First-principles data

r2SCAN + SOC gives LaRe2Si2 in Imma (r2SCAN-relaxed structure, a < b < c) a ballistic conductance per unit area across the (111) plane of 0.261 ×10¹⁵ S/m².
LAK gives GePtY in Pnma (r2SCAN-optimized geometry with lattice parameters b < a < c) a ballistic conductance per unit area across the (111) plane of 0.477 ×10¹⁵ S/m².
GGA-PBEsol predicts that BaIn4Ir in Pmma (relaxed using the r2SCAN functional, b the shortest axis and a the longest) has a ballistic conductance per unit area across the (001) plane of 0.201 ×10¹⁵ S/m², a ballistic conductance per unit area across the (100) plane of 0.249 ×10¹⁵ S/m², a ballistic conductance per unit area across the (010) plane of 0.313 ×10¹⁵ S/m², a ballistic conductance per unit area across the (110) plane of 0.310 ×10¹⁵ S/m², a ballistic conductance per unit area across the (101) plane of 0.239 ×10¹⁵ S/m² and a ballistic conductance per unit area across the (011) plane of 0.300 ×10¹⁵ S/m².
LAK gives Fe2P-type GePt2 in P-62m (structure optimized with r2SCAN) a ballistic conductance per unit area across the (0001) plane of 0.455 ×10¹⁵ S/m², a ballistic conductance per unit area across the (10-10) plane of 0.306 ×10¹⁵ S/m², a ballistic conductance per unit area across the (11-20) plane of 0.316 ×10¹⁵ S/m² and a ballistic conductance per unit area across the (10-11) plane of 0.414 ×10¹⁵ S/m².
TASK gives CaNi2Si in P6_3/mmc (remark: not checked against measurements) a ballistic conductance per unit area across the (0001) plane of 0.299 ×10¹⁵ S/m², a ballistic conductance per unit area across the (10-10) plane of 0.928 ×10¹⁵ S/m², a ballistic conductance per unit area across the (11-20) plane of 0.918 ×10¹⁵ S/m², a ballistic conductance per unit area across the (10-11) plane of 0.882 ×10¹⁵ S/m² and an orientation-averaged ballistic conductance per unit area of 0.757 ×10¹⁵ S/m².
LAK gives CaSnZn in P6_3/mmc (structure optimized with r2SCAN) a ballistic conductance per unit area across the (0001) plane of 0.0372 ×10¹⁵ S/m², a ballistic conductance per unit area across the (10-10) plane of 0.0753 ×10¹⁵ S/m², a ballistic conductance per unit area across the (11-20) plane of 0.0771 ×10¹⁵ S/m² and a ballistic conductance per unit area across the (10-11) plane of 0.0709 ×10¹⁵ S/m².
LAK predicts that In4NiSr in Cmcm (r2SCAN-optimized geometry with lattice parameters a < c < b) has a ballistic conductance per unit area across the (001) plane of 0.427 ×10¹⁵ S/m², a ballistic conductance per unit area across the (100) plane of 0.539 ×10¹⁵ S/m², a ballistic conductance per unit area across the (010) plane of 0.342 ×10¹⁵ S/m², a ballistic conductance per unit area across the (110) plane of 0.532 ×10¹⁵ S/m², a ballistic conductance per unit area across the (101) plane of 0.517 ×10¹⁵ S/m² and a ballistic conductance per unit area across the (011) plane of 0.427 ×10¹⁵ S/m².
r2SCAN + SOC predicts that InNi2Ti2 in P4_2/mnm (structure optimized with r2SCAN) has a ballistic conductance per unit area across the (001) plane of 0.660 ×10¹⁵ S/m², a ballistic conductance per unit area across the (100) plane of 0.323 ×10¹⁵ S/m², a ballistic conductance per unit area across the (110) plane of 0.297 ×10¹⁵ S/m², a ballistic conductance per unit area across the (101) plane of 0.553 ×10¹⁵ S/m² and a ballistic conductance per unit area across the (111) plane of 0.494 ×10¹⁵ S/m².